Simulation summary

formula  system  method  remark  IR intensity loss per cell (equivalent single line of the same peak height) [km/mol]
α-cristobalite SiO2(101) with 4.9 single silanols per nm²  loss peak (mostly the O-H stretch of weakly hydrogen-bonded OH bonded to Si) in the infrared difference spectrum (after less before, reacting groups only, field normal to the surface, 20 cm-1 line width) of the step Ge-O-H* + HfCl4 → Ge-O-HfCl3* + HCl (earlier: GeCl4 binds at O-H and loses Cl as HCl, then H2O replaces the grafted group's Cl with OH, releasing HCl (three times)), 1.6 nm² cell  r²SCAN+rVV10  not checked against measurements; the product may have lower forms  19